DFT results

Compound; Symmetry; Case; Theory; Remark; Result
MoW; R-3m, No. 166; -; WC; -; "D(E) averaged from about 0.2 eV below to about 0.2 eV above EF 0.754 states/eV per atom; average Fermi velocity 6.898 10⁵ m/s"
GeHf2Si4Ti; Pm, No. 6; +2.4% uniaxial strain along [010], other dimensions held; PBE; -; "D(E) averaged from about 0.2 eV below to about 0.2 eV above EF 0.473 states/eV per atom; strain energy 5.780 meV per atom; uniaxial stress (tension positive) 4.428 GPa"
Nb5Ti; P2/m, No. 10; -; AM05; -; D(E) averaged from about 0.2 eV below to about 0.2 eV above EF 1.448 states/eV per atom
cubic NZr; -; -; PBEsol; -; "D(E) averaged from about 0.2 eV below to about 0.2 eV above EF 0.332 states/eV per atom; average Fermi velocity 10.24 10⁵ m/s"
Cl2MoP2V; P-6m2, No. 187; -; LAK; -; D(E) averaged from about 0.2 eV below to about 0.2 eV above EF 0.758 states/eV per atom
AgLi; P4/mmm; -; PBE; -; "D(E) averaged from about 0.2 eV below to about 0.2 eV above EF 0.300 states/eV per atom; average Fermi velocity 9.405 10⁵ m/s"
GeMn5NiSn; Amm2, No. 38; -1.5% uniaxial strain along [001]; r2SCAN; -; "D(E) averaged from about 0.2 eV below to about 0.2 eV above EF 0.713 states/eV per atom; spin polarization around the Fermi energy -32.05 %; maximum site-projected spin moment 3.233 μ_B"
WC-type NNb; -; +2% uniaxial strain along [0001], other dimensions held; PBEsol; -; "D(E) averaged from about 0.2 eV below to about 0.2 eV above EF 0.106 states/eV per atom; strain energy 9.830 meV per atom; uniaxial stress (tension positive) 15.29 GPa"
As2MnNi; P-3m1, No. 164; -3.6% biaxial strain in the (0001) plane, other dimensions held; optB88-vdW; not the ground state; "D(E) averaged from about 0.2 eV below to about 0.2 eV above EF 0.529 states/eV per atom; average Fermi velocity 4.651 10⁵ m/s; spin polarization around the Fermi energy -19.83 %; maximum site-projected spin moment 2.146 μ_B"
CGe2Si; Cm, No. 8; +4.5% uniaxial strain along [001]; optB86b-vdW; -; D(E) averaged from about 0.2 eV below to about 0.2 eV above EF 0.112 states/eV per atom
GaAlNSb; R3m; -; LDA; -; "D(E) averaged from about 0.2 eV below to about 0.2 eV above EF 0.329 states/eV per atom; average Fermi velocity 5.248 10⁵ m/s"
LiLa2ZnTl2; P-6m2; -; WC; -; D(E) averaged from about 0.2 eV below to about 0.2 eV above EF 1.129 states/eV per atom